{"compound": "Rb2CaH4", "space_group": "I4/mmm", "system": "(001) surface, 7.3 Å film", "method": "HSE06@PBE", "calculated E_gap [eV]": 4.0}